Simulation summary

Formula; Space group; Case; Theory; Volume [Å³/atom]
Ga7N2P2As3; R3m; +1.5% biaxial strain in the (0001) plane; GGA-PBEsol; 19
BaCo2F6; P-31m, No. 162; +2.4% uniaxial deformation along [11-20]; HSE; 16